Calculated properties

formula, method, remark, result
gas-phase reaction GaEt3(NMe3) → GaEt3 + NMe3, ωB97M(2)//PBE0-D3(BJ), this method missed its lab check, bond dissociation enthalpy (BDE) at 298 K 87.1 kJ/mol
Al(CH3CH(CH2)CH3)3I* + TaI4* → Al(CH3CH(CH2)CH3)2I* + Ta(CH3CH(CH2)CH3)I4* on the Al-terminated Al3Ta(110) surface, r2SCAN+rVV10//rev-vdW-DF2, "the same calculation in rev-vdW-DF2 missed its lab check; a lower path, on which other bonds change too, may exist; further bonds break past the saddle", barrier height from the separately adsorbed reactants 2.46 eV